First-principles data

[rev-vdW-DF2] solid Ga(C9H15N2)2(Me) (C9H15N2 has SMILES CC(C)(C)NCc1ccc[n-]1), molecular crystal, SG P21/c, 8 f.u./primitive cell, hypothetical packing modeled on the Al analog: mean distance between bonded gallium and nitrogen atoms = 1.972 Å, mean distance between bonded gallium and carbon atoms = 1.955 Å, shortest intermolecular C···H distance = 2.50 Å, shortest H···H contact between neighboring molecules = 2.20 Å, shortest intermolecular N···H distance = 2.72 Å, shortest intermolecular Ga···C distance = 4.35 Å